Simulation summary

| crystal | space group | system | method | remark | calculated bandgap narrowing [eV] | VBM shift relative to the perfect crystal [eV] | E_CBM − E_CBM(perfect crystal) [eV] |
|---|---|---|---|---|---|---|---|
| SiC | P63mc, #186 | (0001) SF with the Zhdanov sequence (3,3), 4H, Zhdanov sequence towards the Si face, periodic images of the fault 55 Å apart | r²SCAN | not checked against measurements | 0.239 | 0.013 | -0.226 |